Relaxed structures from a DFT study of Fe on Si's site at the C core of the basal 30° Shockley partial in SiC (P63mc)

They can include metastable forms and reference structures, such as a clean host or a free molecule. Learned potentials proposed many of the starting structures, and made any amorphous part.

The defect in the dipole's cell (C448FeSi447, net moment 4 μB), relaxed in r2SCAN:
896
Lattice="19.1785 -20.1684 -0.681 18.2296 20.1684 0.7312 0 0 12.3107" pbc="T T T"
Si 20.819 -2.2 0.13
C 15.379 -0.338 0.071
Si 11.849 0.241 0.053
C 17.269 -17.957 0.193
Si 20.832 -17.331 0.197
C 20.885 -15.441 0.25
C 20.898 -5.354 0.241
Si 19.107 -4.73 0.228
C 19.054 -2.835 0.156
C 24.433 -2.8 0.183
Si 15.491 -2.228 0.193
Si 26.209 -2.137 0.195
C 15.551 -15.435 0.286
Si 19.111 -14.809 0.261
C 19.14 -12.914 0.291
C 24.5 -12.924 0.313
Si 15.584 -12.29 0.326
Si 20.924 -12.289 0.292
C 15.593 -10.406 0.327
C 20.932 -10.398 0.302
Si 17.37 -9.774 0.303
Si 22.713 -9.761 0.323
C 17.364 -7.883 0.285
C 22.707 -7.86 0.316
Si 15.585 -7.267 0.301
Si 20.919 -7.244 0.283
C 15.568 -5.384 0.274
Si 13.787 -4.773 0.323
Si 24.474 -4.695 0.276
C 13.751 -2.889 0.295
C 13.805 -12.905 0.366
C 10.257 -10.391 0.431
C 26.287 -10.402 0.382
Si 12.037 -9.777 0.379
Si 28.07 -9.767 0.448
C 12.034 -7.896 0.361
Si 10.253 -7.29 0.426
Si 26.285 -7.21 0.39
C 10.249 -5.419 0.435
C 26.281 -5.299 0.357
Si 10.246 -2.339 0.378
C 28.067 -7.855 0.475
Si 8.477 -4.789 0.508
Si 29.896 -4.699 0.542
C 31.674 -5.351 0.596
C 8.482 -2.912 0.554
C 29.941 -2.801 0.603
Si 8.65 0.246 0.632
C 3.221 -2.844 0.671
Si 4.998 -2.22 0.659
Si 31.754 -2.192 0.69
C 5.071 -0.325 0.759
C 31.881 -0.297 0.837
Si 3.322 0.314 0.783
Si 35.421 0.321 0.839
Si 30.143 0.344 0.91
C 3.422 2.204 0.876
Si 7.045 2.791 0.94
C 8.842 2.116 0.991
C 30.202 2.242 1.025
Si 33.739 2.845 0.962
C 7.087 4.688 0.995
Si 5.3 5.341 0.964
Si 7.11 7.862 1.038
Si 28.48 2.971 1.142
Si 10.695 5.296 1.116
Si 32.017 5.374 1.07
C 10.688 7.211 1.119
C 12.492 4.676 1.245
C 28.49 4.827 1.163
Si 26.709 5.42 1.24
C 26.707 7.298 1.233
Si 12.471 7.85 1.198
Si 28.487 7.904 1.174
C 12.464 9.752 1.211
Si 24.926 10.4 1.23
C 24.93 12.282 1.228
Si 12.473 12.923 1.246
C 24.998 2.253 1.313
Si 12.519 2.777 1.337
C 17.863 4.724 1.35
C 23.181 4.753 1.319
Si 16.073 5.345 1.316
Si 21.403 5.372 1.338
C 16.05 7.242 1.275
C 21.383 7.265 1.307
Si 17.826 7.874 1.299
Si 23.153 7.897 1.284
C 17.817 9.764 1.29
C 23.149 9.777 1.267
Si 14.248 10.388 1.258
Si 19.596 10.398 1.292
C 14.253 12.29 1.28
C 19.604 12.292 1.301
Si 17.828 12.914 1.309
Si 23.159 12.909 1.274
C 17.854 14.804 1.341
C 23.176 14.793 1.307
Si 16.082 15.438 1.339
Si 21.411 15.432 1.342
Si 25.073 0.353 1.434
C 14.336 2.184 1.411
C 19.703 2.215 1.421
Si 17.914 2.834 1.417
Si 23.223 2.865 1.368
C 16.133 17.334 1.401
Si 17.923 17.964 1.42
C 23.343 -0.297 1.522
Si 19.804 0.32 1.527
C 18.003 19.859 1.498
C 18.055 -0.324 1.563
Si 14.448 0.292 1.592
C 19.929 -17.959 1.722
Si 18.165 -17.329 1.74
C 16.397 -2.85 1.731
C 21.732 -2.823 1.692
Si 18.152 -2.212 1.682
Si 23.502 -2.181 1.686
C 12.665 -0.36 1.697
C 18.214 -15.44 1.794
Si 16.445 -14.806 1.825
Si 21.79 -14.814 1.798
C 21.817 -12.915 1.828
Si 18.251 -12.291 1.835
Si 23.605 -12.292 1.85
C 18.26 -10.403 1.841
Si 20.039 -9.768 1.838
C 14.696 -7.885 1.849
C 20.032 -7.872 1.824
Si 18.249 -7.255 1.817
C 18.228 -5.367 1.78
C 23.583 -5.334 1.818
Si 16.444 -4.743 1.794
Si 21.783 -4.718 1.773
C 27.208 -2.72 1.814
Si 12.833 -2.243 1.818
C 16.47 -12.914 1.856
Si 12.923 -12.277 1.916
C 12.928 -10.4 1.91
C 23.609 -10.395 1.868
Si 14.703 -9.774 1.869
Si 25.393 -9.758 1.912
C 25.388 -7.847 1.918
Si 12.915 -7.273 1.89
Si 23.598 -7.229 1.86
C 12.896 -5.39 1.877
Si 27.192 -4.654 1.902
Si 9.364 -9.776 1.979
C 9.362 -7.901 1.97
Si 7.59 -7.277 2.03
Si 28.966 -7.223 2.032
C 28.976 -5.317 2.05
Si 11.117 -4.768 1.958
C 11.073 -2.846 1.976
C 7.598 -5.402 2.057
Si 5.838 -4.75 2.114
Si 7.662 -2.26 2.135
Si 29.052 -2.159 2.143
Si 32.582 -4.722 2.159
C 5.874 -2.856 2.174
C 32.633 -2.825 2.228
Si 2.348 -2.208 2.221
C 7.812 -0.368 2.221
Si 34.432 -2.201 2.268
C 2.419 -0.313 2.3
Si 0.666 0.319 2.32
Si 6.018 0.289 2.29
Si 27.636 0.55 2.346
C 34.521 -0.306 2.367
Si 32.763 0.329 2.403
C 6.121 2.177 2.447
Si 4.34 2.822 2.432
C 29.274 -0.293 2.455
C 32.845 2.219 2.496
C 4.392 4.715 2.488
Si 9.778 2.728 2.616
Si 31.092 2.861 2.566
C 9.789 4.647 2.621
C 31.124 4.75 2.615
Si 7.998 5.312 2.557
C 8.006 7.224 2.582
Si 9.791 7.851 2.648
C 27.619 2.369 2.704
Si 29.369 5.418 2.695
C 29.376 7.295 2.705
C 9.786 9.756 2.676
Si 11.569 10.392 2.741
Si 25.851 2.918 2.823
C 25.827 4.791 2.797
Si 13.393 5.327 2.786
Si 24.053 5.397 2.843
C 13.373 7.229 2.751
C 18.72 7.254 2.845
C 24.042 7.282 2.82
Si 15.153 7.864 2.803
Si 20.493 7.884 2.843
Si 25.817 7.903 2.778
C 15.143 9.758 2.802
C 20.486 9.77 2.829
C 25.815 9.777 2.762
Si 16.925 10.393 2.827
Si 22.262 10.403 2.811
C 11.57 12.3 2.769
C 16.932 12.29 2.842
C 22.268 12.291 2.815
Si 15.153 12.915 2.829
Si 20.496 12.915 2.842
C 11.604 2.133 2.882
C 22.356 2.23 2.926
Si 15.238 2.822 2.937
Si 20.576 2.847 2.946
C 15.189 4.711 2.856
C 20.526 4.736 2.888
Si 18.744 5.36 2.882
C 15.179 14.807 2.862
C 20.518 14.802 2.874
Si 18.75 15.436 2.89
C 18.796 17.33 2.949
C 26.054 -0.247 2.988
Si 22.446 0.335 3.041
C 17.037 2.204 2.966
C 15.408 -0.337 3.12
C 20.7 -0.312 3.085
Si 17.152 0.309 3.079
C 19.053 -2.835 3.235
Si 20.817 -2.199 3.209
C 17.269 -17.957 3.27
Si 20.834 -17.332 3.273
C 20.886 -15.442 3.327
Si 19.112 -14.809 3.338
C 15.566 -5.379 3.348
C 20.898 -5.354 3.32
Si 19.107 -4.73 3.307
C 13.748 -2.872 3.341
C 24.449 -2.787 3.259
Si 15.496 -2.225 3.257
Si 26.237 -2.117 3.278
Si 11.793 0.253 3.292
C 15.552 -15.435 3.363
C 13.806 -12.905 3.443
C 19.14 -12.914 3.369
C 24.498 -12.922 3.391
Si 15.585 -12.289 3.402
Si 20.924 -12.289 3.369
C 15.593 -10.405 3.402
C 20.932 -10.398 3.38
Si 17.37 -9.773 3.38
Si 22.713 -9.762 3.4
C 12.034 -7.896 3.44
C 17.364 -7.881 3.361
C 22.706 -7.862 3.394
Si 15.584 -7.264 3.378
Si 20.919 -7.244 3.361
C 26.283 -5.298 3.433
Si 13.786 -4.762 3.391
Si 24.48 -4.689 3.354
C 10.256 -10.39 3.51
C 26.287 -10.401 3.46
Si 12.037 -9.777 3.456
Si 28.07 -9.766 3.525
Si 10.254 -7.289 3.494
Si 26.286 -7.21 3.467
C 10.249 -5.419 3.505
C 28.067 -7.854 3.552
Si 8.478 -4.791 3.596
Si 29.894 -4.7 3.625
Si 10.232 -2.318 3.616
C 31.673 -5.351 3.674
C 8.476 -2.917 3.661
C 3.221 -2.843 3.744
C 29.937 -2.803 3.693
Si 5 -2.22 3.73
Si 31.749 -2.187 3.775
C 5.08 -0.325 3.804
Si 3.327 0.313 3.841
C 31.86 -0.293 3.934
Si 8.593 0.264 3.856
Si 35.423 0.321 3.918
Si 30.102 0.352 4.005
C 3.425 2.203 3.95
Si 7.033 2.806 4.023
Si 33.739 2.845 4.039
Si 5.297 5.345 4.042
C 8.809 2.141 4.084
C 30.204 2.24 4.11
C 7.079 4.698 4.074
Si 32.018 5.374 4.148
Si 7.109 7.863 4.116
C 10.22 -0.504 4.167
Si 28.474 2.928 4.228
C 28.485 4.803 4.245
Si 10.698 5.3 4.19
C 10.689 7.214 4.195
C 12.502 4.69 4.316
Si 26.711 5.415 4.318
C 26.708 7.295 4.31
Si 12.472 7.854 4.275
Si 28.486 7.906 4.253
C 12.464 9.754 4.289
C 23.149 9.777 4.345
Si 14.249 10.389 4.335
Si 24.926 10.4 4.308
C 24.93 12.282 4.307
Si 12.473 12.923 4.324
C 24.997 2.262 4.388
Si 12.538 2.798 4.407
Si 23.223 2.866 4.443
C 17.863 4.725 4.428
C 23.181 4.754 4.397
Si 16.075 5.348 4.395
Si 21.403 5.373 4.415
C 16.051 7.245 4.354
C 21.383 7.265 4.384
Si 17.827 7.875 4.377
Si 23.153 7.897 4.361
C 17.818 9.765 4.368
Si 19.596 10.399 4.37
C 14.253 12.29 4.358
C 19.604 12.292 4.38
Si 17.828 12.915 4.387
Si 23.159 12.91 4.351
C 17.854 14.804 4.419
C 23.175 14.793 4.381
Si 16.082 15.438 4.417
Si 21.411 15.432 4.418
Si 25.113 0.37 4.495
C 14.358 2.192 4.481
C 19.705 2.215 4.5
Si 17.916 2.835 4.496
C 16.134 17.333 4.479
Si 17.924 17.964 4.498
C 18.05 -0.321 4.643
C 23.363 -0.288 4.583
Si 19.802 0.32 4.606
C 18.004 19.859 4.578
C 12.854 -0.366 4.738
Si 14.544 0.297 4.65
C 19.933 -17.96 4.799
Si 18.166 -17.33 4.818
Si 21.785 -4.716 4.85
C 16.389 -2.845 4.808
C 21.735 -2.82 4.767
Si 18.148 -2.21 4.76
Si 23.507 -2.173 4.759
C 18.215 -15.44 4.872
Si 16.445 -14.806 4.903
Si 21.787 -14.81 4.876
C 16.47 -12.913 4.934
C 21.816 -12.913 4.906
Si 18.251 -12.29 4.913
Si 23.604 -12.292 4.928
C 18.259 -10.402 4.918
C 23.609 -10.394 4.946
Si 14.708 -9.778 4.946
Si 20.038 -9.768 4.916
C 14.706 -7.895 4.927
C 20.03 -7.872 4.902
Si 18.247 -7.254 4.894
Si 23.598 -7.229 4.935
C 18.225 -5.365 4.858
C 23.584 -5.334 4.892
Si 16.44 -4.739 4.871
C 27.198 -2.731 4.895
Si 12.88 -2.259 4.888
Si 12.924 -12.275 4.993
C 12.929 -10.398 4.987
Si 25.393 -9.757 4.989
C 9.366 -7.89 5.049
C 25.388 -7.845 4.995
Si 12.931 -7.287 4.966
C 12.93 -5.42 4.951
Si 11.157 -4.836 5.029
Si 27.189 -4.657 4.98
C 11.172 -3.006 5.038
Si 9.366 -9.77 5.058
Si 7.589 -7.276 5.109
Si 28.965 -7.225 5.11
C 7.592 -5.403 5.136
C 28.974 -5.321 5.128
Si 5.831 -4.754 5.192
Si 32.584 -4.724 5.236
Si 7.606 -2.248 5.214
Si 29.023 -2.148 5.222
C 5.847 -2.867 5.253
C 32.638 -2.828 5.303
Si 2.356 -2.208 5.3
Si 34.434 -2.201 5.344
C 7.618 -0.354 5.313
C 2.439 -0.312 5.377
C 34.528 -0.307 5.442
Si 0.675 0.318 5.397
Si 5.931 0.306 5.378
C 29.162 -0.262 5.516
Si 32.774 0.33 5.472
C 6.097 2.192 5.525
Si 4.33 2.834 5.511
C 32.848 2.22 5.574
Si 31.096 2.863 5.641
C 4.385 4.723 5.565
Si 8 5.314 5.633
Si 9.797 2.745 5.679
C 9.794 4.657 5.696
C 31.126 4.751 5.692
C 8.006 7.226 5.66
Si 9.791 7.852 5.726
C 27.59 2.373 5.778
Si 29.371 5.42 5.764
C 13.373 7.233 5.83
C 29.377 7.296 5.779
C 9.786 9.757 5.753
C 25.816 9.78 5.839
Si 11.569 10.393 5.819
C 11.57 12.3 5.847
C 10.255 -0.506 5.91
C 11.637 2.16 5.931
Si 25.836 2.929 5.898
C 15.189 4.716 5.936
C 25.821 4.798 5.877
Si 13.393 5.332 5.866
Si 24.05 5.401 5.921
C 18.72 7.255 5.923
C 24.041 7.285 5.898
Si 15.153 7.866 5.882
Si 20.493 7.884 5.921
Si 25.817 7.905 5.855
C 15.144 9.759 5.881
C 20.486 9.771 5.907
Si 16.925 10.394 5.904
Si 22.262 10.403 5.889
C 16.932 12.29 5.92
C 22.269 12.293 5.893
Si 15.153 12.914 5.907
Si 20.496 12.916 5.92
C 15.18 14.806 5.94
C 25.948 -0.284 6.044
C 17.038 2.207 6.047
C 22.36 2.23 6.004
Si 15.237 2.826 6.017
Si 20.578 2.847 6.025
C 20.527 4.736 5.966
Si 18.744 5.36 5.961
C 20.52 14.803 5.953
Si 18.751 15.437 5.968
C 18.8 17.331 6.027
Si 22.458 0.336 6.11
Si 27.59 0.554 6.14
C 15.42 -0.329 6.22
C 20.709 -0.311 6.161
Si 11.886 0.276 6.194
Si 17.159 0.312 6.172
C 17.269 -17.957 6.348
C 19.055 -2.834 6.311
C 24.433 -2.799 6.338
Si 15.5 -2.218 6.345
Si 20.819 -2.199 6.285
Si 20.834 -17.332 6.352
C 15.551 -15.435 6.442
C 20.886 -15.441 6.405
Si 19.112 -14.809 6.416
C 19.14 -12.914 6.447
Si 20.924 -12.289 6.447
C 17.363 -7.88 6.44
Si 20.919 -7.244 6.438
C 15.565 -5.377 6.428
C 20.899 -5.353 6.396
Si 19.107 -4.729 6.383
Si 24.474 -4.695 6.432
C 13.75 -2.863 6.436
Si 26.209 -2.136 6.35
C 13.805 -12.904 6.521
C 24.499 -12.923 6.468
Si 15.584 -12.289 6.482
C 15.593 -10.405 6.482
C 20.932 -10.398 6.458
C 26.286 -10.4 6.537
Si 12.037 -9.775 6.534
Si 17.369 -9.773 6.458
Si 22.714 -9.761 6.478
C 12.033 -7.893 6.516
C 22.707 -7.86 6.471
Si 15.584 -7.262 6.456
Si 26.285 -7.21 6.545
C 26.281 -5.298 6.512
Si 13.786 -4.755 6.472
Si 10.258 -2.306 6.508
C 10.257 -10.391 6.586
Si 28.07 -9.766 6.603
C 28.067 -7.854 6.63
Si 10.255 -7.282 6.581
C 10.253 -5.407 6.59
Si 8.483 -4.779 6.662
Si 29.896 -4.699 6.698
C 8.494 -2.9 6.706
C 31.674 -5.351 6.751
C 3.224 -2.843 6.828
C 29.941 -2.801 6.758
Si 5.003 -2.219 6.816
Si 31.754 -2.192 6.845
Si 8.676 0.257 6.76
C 5.08 -0.325 6.916
Si 3.328 0.314 6.939
C 31.88 -0.297 6.993
Si 35.421 0.321 6.995
C 3.424 2.204 7.031
Si 30.142 0.344 7.066
C 8.838 2.126 7.136
Si 7.045 2.794 7.09
Si 33.739 2.845 7.117
C 7.084 4.691 7.149
Si 5.299 5.342 7.118
C 30.202 2.242 7.181
Si 32.017 5.374 7.226
Si 7.108 7.865 7.193
Si 28.479 2.971 7.297
C 28.49 4.827 7.319
Si 10.693 5.303 7.27
C 10.687 7.217 7.274
Si 28.487 7.904 7.33
C 12.496 4.696 7.394
Si 26.709 5.421 7.395
C 16.051 7.245 7.433
C 26.708 7.298 7.388
Si 12.471 7.854 7.354
Si 23.153 7.897 7.439
C 12.464 9.754 7.367
C 17.818 9.765 7.446
C 23.149 9.777 7.423
Si 14.248 10.389 7.414
Si 19.596 10.399 7.448
Si 24.926 10.401 7.387
C 14.254 12.29 7.436
C 24.93 12.283 7.385
Si 12.473 12.923 7.402
Si 23.159 12.91 7.43
C 24.998 2.253 7.469
Si 12.517 2.799 7.479
Si 23.222 2.865 7.524
C 17.864 4.726 7.507
C 23.181 4.753 7.475
Si 16.075 5.348 7.475
Si 21.403 5.373 7.494
C 21.383 7.265 7.462
Si 17.827 7.875 7.455
C 19.604 12.293 7.457
Si 17.828 12.915 7.464
C 17.854 14.805 7.497
C 23.177 14.794 7.464
Si 16.082 15.438 7.495
Si 21.412 15.432 7.498
Si 25.073 0.353 7.59
C 14.342 2.197 7.559
C 19.706 2.216 7.578
Si 17.917 2.836 7.575
C 16.133 17.334 7.557
Si 17.923 17.964 7.576
C 18.062 -0.322 7.724
C 23.343 -0.297 7.679
Si 14.482 0.306 7.725
Si 19.808 0.32 7.686
C 18.003 19.859 7.654
C 21.731 -2.822 7.848
Si 18.153 -2.21 7.838
Si 23.502 -2.181 7.842
C 12.742 -0.34 7.787
C 19.93 -17.959 7.877
Si 18.166 -17.329 7.895
C 18.214 -15.44 7.949
C 18.228 -5.366 7.935
Si 16.445 -4.741 7.948
Si 21.783 -4.717 7.929
C 16.398 -2.849 7.886
Si 16.445 -14.806 7.98
Si 21.79 -14.814 7.953
C 16.471 -12.914 8.011
C 21.817 -12.915 7.984
Si 18.251 -12.29 7.99
Si 23.604 -12.291 8.005
C 18.26 -10.402 7.995
C 23.609 -10.394 8.023
Si 14.703 -9.772 8.024
Si 20.039 -9.768 7.993
C 14.695 -7.882 8.004
C 20.032 -7.872 7.979
Si 12.914 -7.266 8.042
Si 18.249 -7.254 7.972
Si 23.598 -7.229 8.015
C 12.896 -5.379 8.027
C 23.583 -5.334 7.973
C 27.208 -2.72 7.97
Si 12.846 -2.213 7.974
Si 12.924 -12.276 8.071
C 12.928 -10.398 8.064
Si 9.364 -9.774 8.134
Si 25.393 -9.758 8.067
C 9.363 -7.897 8.123
C 25.388 -7.846 8.074
Si 11.119 -4.748 8.112
Si 27.192 -4.654 8.057
C 11.078 -2.806 8.127
Si 7.591 -7.272 8.184
Si 28.966 -7.223 8.187
C 7.602 -5.394 8.211
C 28.976 -5.317 8.205
Si 5.842 -4.746 8.269
Si 32.582 -4.723 8.315
C 5.885 -2.851 8.33
Si 7.677 -2.25 8.288
Si 29.052 -2.159 8.299
C 32.633 -2.825 8.383
Si 2.35 -2.207 8.377
Si 34.432 -2.201 8.423
C 7.849 -0.358 8.375
Si 6.034 0.292 8.445
C 2.421 -0.312 8.454
C 34.521 -0.306 8.522
Si 0.667 0.319 8.475
Si 27.636 0.55 8.502
C 29.274 -0.293 8.61
Si 32.762 0.329 8.558
C 6.125 2.18 8.601
Si 4.342 2.822 8.586
C 4.392 4.716 8.643
C 32.845 2.219 8.652
Si 31.092 2.861 8.722
Si 7.992 5.321 8.711
C 8.002 7.23 8.737
Si 9.763 2.746 8.755
C 9.775 4.664 8.773
C 31.124 4.75 8.77
Si 9.79 7.852 8.804
C 9.786 9.757 8.832
C 27.619 2.369 8.86
Si 13.39 5.326 8.942
Si 29.369 5.418 8.85
C 13.373 7.229 8.909
C 29.376 7.295 8.86
Si 25.817 7.904 8.933
C 25.815 9.778 8.917
Si 11.569 10.393 8.897
C 11.57 12.3 8.925
C 11.564 2.186 8.983
Si 25.851 2.918 8.979
C 15.187 4.711 9.014
C 20.526 4.736 9.045
C 25.827 4.792 8.952
Si 18.744 5.36 9.039
Si 24.053 5.397 8.998
C 18.72 7.255 9.001
C 24.043 7.283 8.976
Si 15.152 7.864 8.96
Si 20.493 7.884 8.999
C 15.143 9.758 8.958
C 20.486 9.771 8.985
Si 16.925 10.393 8.982
Si 22.262 10.403 8.967
C 16.932 12.29 8.998
C 22.268 12.292 8.971
Si 15.153 12.915 8.985
Si 20.496 12.915 8.997
C 15.179 14.807 9.018
C 20.518 14.802 9.03
Si 18.75 15.436 9.046
C 26.054 -0.247 9.143
C 17.034 2.204 9.123
C 22.355 2.23 9.082
Si 15.232 2.82 9.091
Si 20.575 2.847 9.103
C 18.797 17.33 9.104
C 20.7 -0.312 9.244
Si 17.15 0.308 9.238
Si 22.446 0.335 9.199
C 15.406 -0.34 9.274
C 17.269 -17.957 9.425
Si 20.835 -17.332 9.428
C 19.052 -2.835 9.392
C 24.449 -2.787 9.414
Si 15.496 -2.228 9.412
Si 20.816 -2.199 9.366
Si 26.237 -2.117 9.434
Fe 11.75 0.228 9.43
C 15.552 -15.435 9.518
C 20.886 -15.442 9.482
Si 19.112 -14.809 9.493
C 19.14 -12.914 9.524
C 24.496 -12.92 9.546
Si 20.924 -12.289 9.524
C 20.932 -10.398 9.535
Si 17.37 -9.774 9.535
C 17.364 -7.882 9.516
C 22.706 -7.862 9.549
Si 15.585 -7.264 9.533
Si 20.919 -7.244 9.517
C 15.567 -5.381 9.503
C 20.897 -5.354 9.475
Si 13.788 -4.764 9.542
Si 19.106 -4.73 9.463
Si 24.48 -4.689 9.509
C 13.749 -2.878 9.495
C 13.806 -12.904 9.598
Si 15.585 -12.289 9.557
C 15.593 -10.405 9.556
C 26.286 -10.4 9.616
Si 12.037 -9.775 9.61
Si 22.713 -9.762 9.556
C 12.034 -7.894 9.593
Si 10.255 -7.286 9.646
Si 26.285 -7.21 9.622
C 26.283 -5.298 9.588
C 10.256 -10.389 9.664
Si 28.07 -9.766 9.681
C 28.067 -7.854 9.707
C 10.252 -5.414 9.656
C 31.673 -5.351 9.829
Si 8.483 -4.783 9.751
Si 29.894 -4.7 9.78
C 8.488 -2.902 9.819
C 29.937 -2.803 9.848
Si 10.252 -2.302 9.792
C 3.223 -2.842 9.898
Si 5.003 -2.218 9.884
Si 31.749 -2.187 9.93
C 5.085 -0.323 9.956
Si 3.33 0.314 9.994
Si 8.598 0.288 10.029
C 31.86 -0.293 10.089
Si 35.423 0.321 10.072
C 3.426 2.204 10.105
Si 30.102 0.352 10.161
C 8.807 2.156 10.237
Si 7.029 2.812 10.179
Si 33.739 2.846 10.194
C 7.076 4.702 10.229
Si 5.295 5.348 10.198
C 30.204 2.24 10.265
Si 10.692 5.296 10.343
Si 32.018 5.374 10.303
Si 7.108 7.865 10.272
Si 28.474 2.928 10.384
C 28.485 4.803 10.4
C 10.688 7.212 10.351
Si 12.47 7.851 10.432
Si 28.487 7.906 10.407
C 12.464 9.752 10.445
C 10.197 -0.504 10.491
C 24.998 2.262 10.543
Si 12.516 2.768 10.55
C 12.492 4.674 10.467
Si 26.711 5.415 10.474
C 16.05 7.242 10.511
C 21.383 7.265 10.54
C 26.709 7.295 10.465
Si 17.826 7.874 10.533
Si 23.153 7.897 10.516
C 17.817 9.764 10.523
C 23.15 9.777 10.5
Si 14.248 10.388 10.491
Si 19.596 10.398 10.525
Si 24.927 10.401 10.463
C 14.253 12.29 10.514
C 19.604 12.292 10.535
C 24.93 12.284 10.46
Si 12.472 12.923 10.479
Si 17.828 12.914 10.542
Si 23.16 12.911 10.505
C 23.177 14.795 10.535
C 14.339 2.174 10.631
Si 23.223 2.866 10.599
C 17.862 4.723 10.585
C 23.181 4.754 10.552
Si 16.072 5.345 10.552
Si 21.403 5.373 10.571
C 17.854 14.804 10.575
Si 16.082 15.438 10.573
Si 21.412 15.433 10.572
C 16.134 17.333 10.634
C 23.364 -0.288 10.739
Si 25.113 0.37 10.651
C 19.701 2.214 10.657
Si 17.911 2.833 10.652
Si 17.923 17.964 10.653
C 18.003 19.859 10.732
C 18.041 -0.323 10.804
Si 14.508 0.279 10.786
Si 19.796 0.319 10.765
C 21.736 -2.82 10.922
Si 18.145 -2.212 10.917
Si 23.507 -2.173 10.914
C 12.832 -0.454 10.944
C 19.933 -17.96 10.954
Si 18.166 -17.33 10.973
C 18.214 -15.44 11.027
Si 21.786 -14.81 11.032
Si 18.248 -7.255 11.05
C 18.225 -5.366 11.013
C 23.584 -5.334 11.047
Si 16.439 -4.742 11.028
Si 21.785 -4.716 11.005
C 16.386 -2.847 10.966
Si 16.445 -14.806 11.058
C 16.47 -12.913 11.089
C 21.815 -12.912 11.062
Si 12.924 -12.275 11.148
Si 18.251 -12.291 11.068
Si 23.604 -12.291 11.084
C 12.929 -10.398 11.142
C 18.26 -10.403 11.073
C 23.609 -10.394 11.102
Si 14.708 -9.78 11.102
Si 20.038 -9.768 11.071
Si 25.393 -9.758 11.145
C 14.707 -7.897 11.082
C 20.031 -7.872 11.057
Si 12.932 -7.291 11.121
Si 23.598 -7.229 11.091
C 12.93 -5.424 11.106
Si 27.189 -4.657 11.136
C 27.199 -2.731 11.051
Si 12.881 -2.31 11.058
Si 9.366 -9.771 11.212
C 9.366 -7.89 11.201
C 25.388 -7.846 11.151
Si 11.154 -4.847 11.188
C 11.168 -3.021 11.208
Si 7.589 -7.276 11.262
Si 28.965 -7.225 11.265
C 7.592 -5.402 11.288
C 28.974 -5.321 11.284
Si 5.831 -4.753 11.346
Si 32.584 -4.724 11.391
C 5.847 -2.866 11.408
Si 7.605 -2.245 11.371
Si 29.023 -2.148 11.378
C 32.638 -2.828 11.459
Si 2.356 -2.208 11.454
Si 34.435 -2.201 11.499
C 2.438 -0.312 11.53
C 7.611 -0.349 11.476
Si 5.924 0.309 11.535
C 34.528 -0.307 11.597
Si 0.675 0.318 11.551
Si 32.774 0.33 11.627
C 29.162 -0.262 11.671
C 6.097 2.194 11.682
C 32.848 2.22 11.729
Si 4.33 2.835 11.667
C 4.385 4.723 11.721
Si 9.793 2.74 11.839
Si 31.096 2.863 11.796
C 31.126 4.751 11.847
Si 7.999 5.313 11.79
C 8.006 7.224 11.815
C 27.591 2.373 11.933
C 9.793 4.652 11.854
Si 29.371 5.42 11.919
C 29.377 7.296 11.934
Si 9.791 7.849 11.882
C 9.786 9.756 11.909
C 25.821 4.798 12.032
Si 13.386 5.315 12.021
C 13.37 7.222 11.985
Si 15.151 7.861 12.037
Si 25.817 7.905 12.01
C 15.142 9.756 12.036
C 25.816 9.78 11.994
Si 11.569 10.392 11.975
Si 22.262 10.403 12.044
C 11.569 12.3 12.003
C 22.269 12.293 12.048
C 10.215 -0.536 12.133
C 11.628 2.134 12.094
Si 25.837 2.929 12.053
C 15.183 4.704 12.09
C 20.527 4.735 12.121
Si 18.744 5.359 12.116
Si 24.05 5.401 12.076
C 18.721 7.254 12.078
C 24.041 7.285 12.053
Si 20.493 7.884 12.076
C 20.486 9.771 12.062
Si 16.924 10.392 12.06
C 16.932 12.289 12.075
Si 15.153 12.914 12.062
Si 20.496 12.916 12.074
C 15.18 14.806 12.095
C 20.52 14.803 12.107
Si 18.751 15.437 12.123
C 25.948 -0.284 12.199
C 17.027 2.202 12.202
C 22.359 2.23 12.159
Si 15.224 2.812 12.17
Si 20.577 2.846 12.179
C 18.8 17.331 12.182
C 20.708 -0.312 12.315
Si 17.136 0.308 12.328
Si 22.457 0.335 12.265
Si 27.59 0.554 12.296
